Simulation summary

| formula | space group | functional | energy relative to the fluorite structure [meV/atom] |
|---|---|---|---|
| monoclinic hafnium(IV) oxide | P2$_{1}$/c, no. 14 | SevenNet-0 (machine-learned potential) | -84.88 |